Calculated properties

Within r2SCAN+D3(BJ), the (100) surface of Rb3AuSn4 in Pmmn (10.6 Å film) is found to have an EA of 2.89 eV.

A sheet of monoclinic HgTeSe$_2$ in C2/m (number of layers: 2) was studied in HSEsol, where its EA equals 4.04 eV.

Within HSE06 hybrid DFT, the monoclinic Ba$_4$SiCl$_4$(001) surface in C2/m (t$_{film}$ = 9.7 Å) is found to have an EA of 1.91 eV.

Within HSE06 hybrid DFT, the (100) surface of Ba2TeH2 in I4/mmm (13.0 Å film) is found to have an EA of 1.70 eV.

Within r2SCAN meta-GGA, a sheet of Te$_2$Se (remark: doubtful) is found to have an EA of 4.99 eV.

The (100) surface of Cs2TeCl4Br2 in I4/mmm (15.1 Å film) was studied in r2SCAN+D4, where its EA equals 3.91 eV.

the monoclinic AgInZrTe$_3$(010) surface in P2$_1$/m (t$_{film}$ = 4.1 Å) was studied in mBEEF, where its EA equals 4.43 eV.

Within DFT (PBEsol), the (110) surface of YMoN3 in P21/m (8.9 Å film) is found to have an EA of 4.08 eV.